Computed values

| compound | space group | case | method | remark | result |
|---|---|---|---|---|---|
| Co4AlIn2Ge | Pmmm | +4.5% biaxial strain in the (001) plane | LDA | - | density of states N(E) averaged over approximately EF ± 0.2 eV 0.748 states/eV per atom; spin polarisation near the Fermi level 17.31 %; largest atomic spin magnetic moment 0.527 Bohr magnetons |
| Pb2CdSnTe4 | P4mm | -0.8% biaxial strain in the (110) plane | optB88-vdW | - | density of states N(E) averaged over approximately EF ± 0.2 eV 0.126 states/eV per atom; strain energy 1.441 meV atom⁻¹; half-trace of the in-plane stress tensor (compression negative) -0.859 GPa |
| RuAl3 | Cmcm | - | r2SCAN | - | density of states N(E) averaged over approximately EF ± 0.2 eV 0.337 states/eV per atom |
| TiRhAu | C2/c, #15 | fixed TiRhCu cell | PBEsol | - | density of states N(E) averaged over approximately EF ± 0.2 eV 0.474 states/eV per atom |
| PtCoO2 delafossite | - | P = 5 GPa | r2SCAN | - | density of states N(E) averaged over approximately EF ± 0.2 eV 0.126 states/eV per atom |
| HfZrCo2Zn | Imm2, #44 | +0.75% axial strain in the [010] direction | HSE06 | - | density of states N(E) averaged over approximately EF ± 0.2 eV 0.533 states/eV per atom; strain energy 0.533 meV atom⁻¹; axial stress under uniaxial loading (tensile positive) 1.515 GPa |
| rutile VO2 | - | P = 4.5 GPa | r2SCAN | - | density of states N(E) averaged over approximately EF ± 0.2 eV 0.439 states/eV per atom; spin polarisation near the Fermi level 100 %; largest atomic spin magnetic moment 0.949 Bohr magnetons |
| Ba2Mn2FeCoP4 | C222, #21 | - | r2SCAN+SOC | - | density of states N(E) averaged over approximately EF ± 0.2 eV 0.675 states/eV per atom |
| TiPt2Ga | P6_3/mmc, #194 | - | optB88-vdW | - | density of states N(E) averaged over approximately EF ± 0.2 eV 0.570 states/eV per atom |
| Mg5Y | Cmmm, #65 | +2.4% [001]/[100] shear strain | HSE06 | - | density of states N(E) averaged over approximately EF ± 0.2 eV 0.457 states/eV per atom; strain energy 1.542 meV atom⁻¹; shear stress 0.828 GPa |
| BaIr | R-3m, #166 | P = 8 GPa | AM05 | - | density of states N(E) averaged over approximately EF ± 0.2 eV 0.717 states/eV per atom; average Fermi velocity 2.787 10⁵ m/s; largest atomic spin magnetic moment 0.000 Bohr magnetons |
| ZrAuCu | P-6m2, #187 | - | MS-PBEl | - | density of states N(E) averaged over approximately EF ± 0.2 eV 0.582 states/eV per atom; average Fermi velocity 4.766 10⁵ m/s |
| SnGeN2 | I-42d, #122 | fixed ZnGeN2 cell | WC | - | density of states N(E) averaged over approximately EF ± 0.2 eV 0.269 states/eV per atom |
| PdAu2AgIn | P3m1, #156 | - | PBEsol+SOC | - | density of states N(E) averaged over approximately EF ± 0.2 eV 0.359 states/eV per atom |
| TaCo2Ga | Fm-3m, #225 | - | HSE06 | - | density of states N(E) averaged over approximately EF ± 0.2 eV 0.193 states/eV per atom; spin polarisation near the Fermi level 29.64 %; largest atomic spin magnetic moment 1.353 Bohr magnetons |
| In4BP4Sb | R3m | at 3 GPa | PBEsol | doubtful | density of states N(E) averaged over approximately EF ± 0.2 eV 0.129 states/eV per atom |
| Ba2RuAlO6 | Fm-3m, #225 | +3% [110]/[001] shear strain | rev-vdW-DF2 | not the ground state | density of states N(E) averaged over approximately EF ± 0.2 eV 0.247 states/eV per atom; spin polarisation near the Fermi level 45.25 %; largest atomic spin magnetic moment 1.709 Bohr magnetons |
| GeSi6C | R3m, #160 | P = 5 GPa | GFN1-xTB (tight binding) | - | density of states N(E) averaged over approximately EF ± 0.2 eV 0.088 states/eV per atom |
| Co2GaGe | Fm-3m, #225 | (001) biaxial strain, ε∥ = +4.5%, ε⊥ = 0 | r2SCAN | - | density of states N(E) averaged over approximately EF ± 0.2 eV 0.362 states/eV per atom; average Fermi velocity 5.678 10⁵ m/s; spin polarisation near the Fermi level -0.67 %; largest atomic spin magnetic moment 0.902 Bohr magnetons; strain energy 54.05 meV atom⁻¹; half-trace of the in-plane stress tensor (compression negative) 14.43 GPa |
| hcp Ru | - | +1.5% axial strain in the [0001] direction | LDA | - | density of states N(E) averaged over approximately EF ± 0.2 eV 0.781 states/eV per atom; average Fermi velocity 6.715 10⁵ m/s; axial stress under uniaxial loading (tensile positive) 9.473 GPa |
| WCo3Al2 | P4/mmm, #123 | (001) biaxial strain, ε∥ = +1.5%, ε⊥ = 0 | r2SCAN | - | density of states N(E) averaged over approximately EF ± 0.2 eV 0.438 states/eV per atom; strain energy 8.906 meV atom⁻¹; half-trace of the in-plane stress tensor (compression negative) 7.794 GPa |
| NiCu2Sn2 | P-6m2, #187 | +1.2% [1-100]/[0001] shear strain | r2SCAN | - | density of states N(E) averaged over approximately EF ± 0.2 eV 0.242 states/eV per atom; strain energy 0.343 meV atom⁻¹; shear stress 0.557 GPa |
| Ag2Pt5 | I4/mmm | - | N12 | - | density of states N(E) averaged over approximately EF ± 0.2 eV 1.240 states/eV per atom |
| MgZrAuZn | F-43m, #216 | fixed MgZrAuAg cell | PBEsol+SOC | - | density of states N(E) averaged over approximately EF ± 0.2 eV 0.408 states/eV per atom; average Fermi velocity 5.595 10⁵ m/s |
| AlNiCu2 | Pmm2, #25 | - | BLYP | - | density of states N(E) averaged over approximately EF ± 0.2 eV 0.401 states/eV per atom; average Fermi velocity 6.267 10⁵ m/s |
| Pb2Ge3 | R3m, #160 | - | optB86b-vdW | - | density of states N(E) averaged over approximately EF ± 0.2 eV 0.178 states/eV per atom |
| NbWIr2 | Pmmm, #47 | - | AM05 | - | density of states N(E) averaged over approximately EF ± 0.2 eV 0.682 states/eV per atom; average Fermi velocity 5.904 10⁵ m/s |
| Ta4AgPd5 | Cmmm, #65 | - | LDA | - | density of states N(E) averaged over approximately EF ± 0.2 eV 0.630 states/eV per atom |
| Cd2LaZn3 | P6/mmm, #191 | - | PBEsol | - | density of states N(E) averaged over approximately EF ± 0.2 eV 0.414 states/eV per atom; polycrystalline shear modulus in the Voigt-Reuss-Hill approximation 36.73 GPa; polycrystalline Young's modulus (Hill) 94.53 GPa; second-order elastic constant C11 111.9 GPa; second-order elastic constant C12 57.37 GPa; second-order elastic constant C13 47.20 GPa |
| HfTiNbAu | P4mm, #99 | - | M06-SX | - | density of states N(E) averaged over approximately EF ± 0.2 eV 0.600 states/eV per atom; average Fermi velocity 6.366 10⁵ m/s |
| ZrTiMo | I4mm | - | r2SCAN+rVV10 | - | density of states N(E) averaged over approximately EF ± 0.2 eV 1.383 states/eV per atom; average Fermi velocity 2.634 10⁵ m/s |
| CuAl4 | R-3m | - | HSE06 | - | density of states N(E) averaged over approximately EF ± 0.2 eV 0.296 states/eV per atom |